DFT results

With hybrid DFT (HSE06), we obtain for tetragonal MgAl₂SiN₄ (space group I4̄2m) a calculated E_gap of 4.48 eV.
Calculations on the rhombohedral Li₂BaMg₂Si₂ (0001) surface (space group R3̄m) with r2SCAN+rVV10 yield a WF of 1.62 eV.
With r2SCAN+rVV10, we obtain for the triclinic FeIn₃Al₈Sb₁₂ (101) surface (space group P1) (remark: may be polar) a surface formation energy of 0.74 J/m2.
With hybrid DFT (HSE06), we obtain for tetragonal CuMg₂InS₄ (space group I4̄2m) a total magnetic moment per atom of 0.00 μ_B/atom.